DFT-PBEsol predicts that marcasite-type osmium diphosphide [Pnnm] (+1.6% uniaxial deformation along [010]) (remark: doubtful) has a static dielectric constant of 30.1.
DFT-PBE gives aluminum arsenide a static dielectric constant of 11.6. When it is measured, the static permittivity is 10.06 (zincblende).
DFT-PBEsol gives Na2AgI3 [P-3m1] a static dielectric constant of 9.8.
DFT-PBE predicts that BiSeCl [Pnma] (at 3 GPa) (remark: doubtful: the cell's symmetry or starting geometry may have kept it from a lower structure) has a static dielectric constant of 21.7.
DFT-PBEsol predicts that BaSe3 [P-421m] (+1.5% uniaxial strain along [100]) (remark: doubtful) has a static dielectric constant of 16.8.
DFT (LDA) predicts that SnSiO4 [Cmmm] has a static dielectric constant of 12.2.
DFT-PBEsol gives rutile tin dioxide (remark: doubtful) a static dielectric constant of 12.3. Measurements on it find a static permittivity of 14 (cassiterite, natural mineral, dielectric-liquid separation method).
r²SCAN+D3(BJ)-ATM predicts that diamond (carbon) (-1.5% (001) biaxial strain) has a static dielectric constant of 5.7. As measured, unstrained C (diamond, Fd-3m) has a static permittivity of 5.7 (CVD).
DFT-PBEsol predicts that lithium orthotantalate [Pmn2_1] has a static dielectric constant of 6.4.
DFT (LDA) gives Li2SiO3 [Cmc21] (-2.4% biaxial strain in the (100) plane) a static dielectric constant of 6.0. When unstrained Li2SiO3 (Cmc21) is measured, the static permittivity is 6.7 (1 kHz to 10 MHz).
DFT-PBEsol gives beta-silicon nitride (at 3 GPa) a static dielectric constant of 8.2. Experiment gives Si3N4 (P63/m) at ambient pressure a static permittivity of 7.9 (ceramic, hot-pressed, at 10 GHz).
DFT-PBEsol predicts that GeSi5N8 [R-3m] (-1% (0001) biaxial strain) has a static dielectric constant of 12.9.
DFT-PBEsol gives CsCdP3O6 [R3] a static dielectric constant of 7.8.
DFT-PBEsol predicts that Mg4SnN4 [P-43m] (remark: doubtful) has a static dielectric constant of 12.4.
DFT-PBEsol gives CsPbF3 [R3c] a static dielectric constant of 16.2.
DFT (LDA) gives cubic potassium hexabromoplatinate(IV) (+3% (001) biaxial strain) (remark: doubtful) a static dielectric constant of 11.0.
PBE+D3(BJ) gives aluminum chloride [C2/m] (+1.5% (001) biaxial strain) a static dielectric constant of 5.8.
r²SCAN+D4 predicts that Mg2ZnO3 [P-3m1] (+0.8% uniaxial deformation along [0001]) has a static dielectric constant of 13.5.
DFT-PBE predicts that MgCdPb2O4 [Pm] has a static dielectric constant of 11.5.
DFT (LDA) predicts that α-aluminum phosphate has a static dielectric constant of 4.8. In the lab, it shows a static permittivity of 4.62 (berlinite, single crystal, along c, constant stress).
DFT-PBE gives 4H-zinc sulfide [P6_3mc] ((0001) plane strained biaxially by -4.5%, remaining dimensions unchanged) a static dielectric constant of 8.3. In the lab, unstrained ZnS (sphalerite, F-43m) shows a static permittivity of 8.3 (mineral).
DFT-PBEsol gives beryllium carbide [Fm-3m] (-1.5% uniaxial deformation along [110]) a static dielectric constant of 14.2.
DFT (LDA) predicts that Al2PAs [P3m1] (+2% uniaxial strain along [0001]) has a static dielectric constant of 11.1.
DFT-PBEsol gives indium(I) chloride [Cmcm] (+1.2% uniaxial deformation along [010]) (remark: doubtful) a static dielectric constant of 48.6.